Computed values

LiNO3 (#167), (0001) surface, outermost layer a half layer of Li, subsurface NO3 / r2SCAN / offset of occupied surface levels above the VB edge 0.42 eV / direction-averaged surface stress (tensile positive) -0.9 N/m